First-principles data

compound; case; functional; remark; result
the reaction TaHCp2* → TaH(Cp)* + (Cp)* on Si-terminated TaSi2(10-12); -; harmonic transition-state theory on rev-vdW-DF2; "this method missed its lab check on barriers; the barrier may be far too high, as the path may not begin at the reactant's lowest pose"; "lg(k_fwd/s⁻¹) at 200 °C 2.9; lg(k_fwd/s⁻¹) at 300 °C 4.6; lg(k_fwd/s⁻¹) at 400 °C 5.9; log10(k_rev/s⁻¹) at 300 °C, per site at unit coverages -4.8"
clean Cu(111); inhibitor layer of phenol (bound by phenol → C6H5O* + ½ H2), in-plane cell area 1.48 nm²; optB88-vdW//r²SCAN+rVV10; "r2SCAN+rVV10 missed its lab check on layers' densities and losses; the full layer is bonded otherwise than a lone molecule"; full-layer coverage, until sites run out or further molecules gain over 0.5 eV less than the first 5.4 molecules per nm²
gaseous VO2⁻; triplet, anion of: vanadium dioxide; ωB97X-D3(BJ); -; "V(center)–O(ligand) distance 1.639 Å; ∠O–V–O 123 degrees"
reaction SiHN(CH3)2* → N(CH3)2* + SiH* on Si/Ti-terminated C54-TiSi2(131) (axes a < b < c); -; rev-vdW-DF2; this method missed its lab check; Ea from the adsorbed reactant 0.27 eV
amorphous InGaO_x (In/Ga = 1/1); "In atom (bonded to 5 O and 1 H; to 5 O without the defect; 1.99 Å from the defect) at an O vacancy holding one H (charge +1; as H on metal; the missing O was bonded to 3 In; nearest metals In at 2.0 Å, In at 2.2 Å, In at 2.5 Å, Ga at 3.4 Å and In at 3.4 Å)"; r²SCAN; "not checked against measurements; a learned potential made the glass; without the cell's charged background, about 0.2 eV higher per unit of positive charge; with the core hole its sign may differ"; "initial-state contribution to the In 1s binding energy shift from the average over In atoms in the defect-free film 0.45 eV; ΔEB(In 1s, initial state) with respect to the same site in the defect-free cell 0.54 eV"
aqueous cleavage of the Si-O bond of Si(OH)3-OH by HF with H3PO4; associative route in 1 M pre-associated etchant with 3 extra explicit solvent waters; r²SCAN-D4/SMD//B3LYP-D4; "this method missed its lab check; the change with temperature is unreliable"; "log10 of the pseudo-first-order Eyring rate constant per bond in s⁻¹ at 80 °C and 1 mol/L preassociated etchant 4.0; log10 of the pseudo-first-order Eyring rate constant per bond in s⁻¹ at 160 °C and 1 mol/L preassociated etchant 3.6"
interstitial H in a-InGaZnO4 cooled at a rate of 3 K ps⁻¹; model 7 (168 atoms/cell); r²SCAN; "a learned potential made the glass; the activation energy is too high, to judge by measurements"; effective long-range hopping barrier with the deepest site as energy zero, charge +1 1.12 eV
inward diffusion of H at the W(110) surface; 1.8 H atoms/nm², from its most stable site on the surface to that up to 2.15 Å deep, no tunneling; r²SCAN+rVV10 + harmonic transition-state theory on rescaled rev-vdW-DF2 geometries and vibrations; -; "decimal logarithm of the rate constant k in reciprocal seconds at 200 °C -7.4; decimal logarithm of the rate constant k in reciprocal seconds at 300 °C -3.8; decimal logarithm of the rate constant k in reciprocal seconds at 400 °C -1.3"
(2,4-dimethylpentadienyl)(ethylcyclopentadienyl)ruthenium adsorbed on bare monoclinic WO3(001); molecularly adsorbed at 0.92 per nm²; r²SCAN+rVV10; the gap nearly closes, so it's sensitive to the cell and method; nonlocal dispersion component of E_ads -0.69 eV
gaseous SiClBr2I; name: dibromochloroiodosilane; ωB97M-V without VV10//ωB97X-D3(BJ); not checked against measurements; average static electronic dipole polarizability 16.9 Å^3
CH3CH2CH2CH(ads) → CH3CH2CH2C(ads) + H(ads) on the Mo(110) surface; -; harmonic transition-state theory on optB88-vdW//rev-vdW-DF2; the same calculation in rev-vdW-DF2 missed its lab check on barriers; "lg(k_fwd/s⁻¹) at 200 °C 11.2; lg(k_fwd/s⁻¹) at 300 °C 11.7; lg(k_fwd/s⁻¹) at 400 °C 12.0; log10(k_rev/s⁻¹) at 300 °C, per site at unit coverages 4.7"
isolated slab with 6 metal-atom layers built from bulk P42/nmc HfO2 in the (101) orientation; indexed on a 3.6 × 3.6 × 5.2 Å cell, bare, doped with 1 La for Hf and 1 interstitial H per 45 Å² cell, dopants in the middle layers; one-shot HSE06 on r²SCAN+rVV10 orbitals and geometries; "not checked against measurements; the doped film is only metastable"; solution energy with chemical potentials set by H2O, hexagonal La2O3 and monoclinic HfO2 0.681 eV per La
HCl/Ge(100)-(2×1)-Cl (one Cl bonded to each dimer atom); molecularly adsorbed at 0.78 per nm²; ωB97M-V//r²SCAN+rVV10; not checked against measurements; electronic adsorption energy ΔE_ads, exothermic negative -0.15 eV
post-reactive complex in the gas-phase reaction of Pt(CH2CHCH2)2 with N2H4 to give Pt(CH2CHCH2)(NH2NH) and CH3CHCH2; singlet state; ωB97X-D3(BJ); -; "H-C bond distance (bond that forms during the reaction) 1.10 Å; H-C MBO (bond formed on reaction) 0.96"
gas-phase dissociative ionization e⁻ + MoCl3(OEt) → MoCl2(OEt)⁺ + Cl + 2 e⁻; -; PBE0-D3(BJ)//ωB97X-D3(BJ); not checked against measurements; thermochemical threshold Eth(0 K) 11.26 eV
amorphous oxide with a metal composition of In:Ga:Zn = 3:2:1; "In atom (neighbours O at 2.11, 2.12, 2.12 and 2.18 Å; nearest metal In at 3.17 Å; 3.79 Å from the defect) at an O vacancy holding one H (charge 0; as H on metal; the missing O was bonded to 1 In, 1 Ga and 1 Zn; nearest metals Zn at 1.9 Å, Ga at 1.9 Å, In at 2.2 Å, Ga at 3.3 Å and Ga at 3.8 Å)"; LAK on r²SCAN geometries; "a learned potential made the glass; this form is never the stable one in HSE06"; "Ns↑ − Ns↓ in the atom's PAW sphere 0.062 electrons; np↑ − np↓ within the atomic PAW sphere 0.044 electrons; l = 2 spin population in the atom's PAW augmentation sphere 0.008 electrons"